{"formula": "Pd/H/Si(100)-(2×1) (single Pd adatom, one H per dimer atom)", "xc": "rev-vdW-DF2", "remark": "the same calculation in r2SCAN+rVV10 missed its lab check on barriers; the adatom is metastable, as it's lower once it enters or rearranges the surface", "E_d (hopping, easiest direction) [eV]": 0.482, "E_d (hopping, second easiest direction) [eV]": 0.523}
{"formula": "adsorbed Ti monomer on compressively strained Cu(100) (1.5%, biaxial)", "xc": "r2SCAN+rVV10", "remark": "not checked against measurements", "E_d (hopping, easiest direction) [eV]": 0.361}
{"formula": "individual zinc adatom on the surface of monolayer 1T-PtS2", "xc": "r2SCAN+rVV10", "remark": "this method missed its lab check on barriers", "E_d (hopping, easiest direction) [eV]": 0.143}
{"formula": "lone B ad-atom on Zn(0001)", "xc": "PBEsol", "remark": "the same calculation in r2SCAN+rVV10 missed its lab check on barriers; the adatom is metastable, as it's lower once it enters or rearranges the surface; the adatom is partly embedded, or the surface buckles under it", "E_d (hopping, easiest direction) [eV]": 0.332}
{"formula": "isolated gold adatom on the (110) surface of tantalum subjected to 1.5% tensile biaxial strain", "xc": "PBEsol", "remark": "not checked against measurements", "E_d (hopping, easiest direction) [eV]": 0.418}
{"formula": "lone Cl ad-atom on Al(100)", "xc": "PBEsol", "remark": "the same calculation in r2SCAN+rVV10 missed its lab check on barriers", "E_d (hopping, easiest direction) [eV]": 0.092}